[HSE06 hybrid DFT] PdTa (space group #129), -1% uniaxial strain parallel to [100]: calculated energy gap = 0.00 eV
[TM] CoFe7 (space group #225): DOS near EF (about ±0.2 eV) = 1.130 states/eV per atom, spin polarization near EF = -73.25 %, max. atomic spin moment ms = 2.633 μ_B
[DFT (PBEsol)] O2Sc3Sn (space group #194): lowest zone-centre optic mode frequency (negative when imaginary) = 56.13 cm⁻¹
[v2-sregTM] Ti5Pt (space group Cmmm), +3% uniaxial strain along [010], other dimensions held: DOS near EF (about ±0.2 eV) = 1.189 states/eV per atom
[DFT (PBEsol)] Zr4Ir4FeCoNi2Al4 (space group I-42m), +3% biaxial strain in the (001) plane (remark: doubtful): max. atomic spin moment ms = 0.910 μ_B
[DFT-LDA] S2Se4TaW2 (space group #156) (remark: doubtful: it includes the strain energy of another functional's geometry): ΔEf = -0.80 eV/atom
[DFT (PBEsol)] Ca2O6WZn (space group #87): calculated energy gap = 2.96 eV
[r2SCAN meta-GGA] ordered In0.6Al0.4As0.4Sb0.6 (space group #160), ε_biax = -2% in the (0001) plane: lattice strain perpendicular to the (0001) planes = 1.128 %
[r2SCAN meta-GGA] Mg2PbSe3 (space group #11): calculated smallest direct gap = 2.033 eV
[HSE06 hybrid DFT] Cl5CsFTcTl (space group #99) (remark: doubtful: it includes the strain energy of another functional's geometry): total-energy difference E − E(ordered Imm2) = -5.087 meV/atom
[SevenNet-l3i5 (machine-learned potential)] ordered GaP0.5As0.25Sb0.25 (space group #156), (0001) plane strained biaxially by +3%, remaining dimensions unchanged: strain-induced change in total energy = 17.21 meV/atom, mean in-plane normal stress in the tension-positive convention = 3.618 GPa
[PET-MAD-S 1.6 (machine-learned potential)] CSi4Sn3 (space group #25): volume per atom = 22.0 A^3/atom